Computed values

We ran r2SCAN+rVV10 on a free-standing (110) film of 6 cation layers cut from rutile (P42/mnm) TiO2 (2×1 cell, bare, doped with 1 Zr for Ti per 38 Å² cell, dopants in the second cation layer) (remark: not checked against measurements) and found that its solution energy (taking up monoclinic ZrO2 and giving off rutile TiO2) is 0.655 eV per Zr and its change in the vacuum level difference across the slab relative to the undoped slab (surface closer to the dopants minus surface farther away) is 0.23 eV.